crystal & case & theory & remark & Arrhenius E_des for intact molecular desorption at 250 °C [eV] & decadic logarithm of the molecular desorption rate constant in s⁻¹ at 150 °C & decadic logarithm of the molecular desorption rate constant in s⁻¹ at 250 °C & decadic logarithm of the molecular desorption rate constant in s⁻¹ at 350 °C & decadic logarithm of the molecular desorption rate constant in s⁻¹ at 450 °C \\
\hline
amorphous HfO2 bearing 6.7 fluorine atoms per square nanometer & MoCl5 adsorbed, lateral cell area: 1.19 nm² & transition-state theory on HSE06-D3(BJ)//r2SCAN+rVV10 & not checked against measurements; one patch of a glass that a learned potential made; the slab has a lower form & 1.77 & -3.2 & 0.8 & 3.6 & 5.5 \\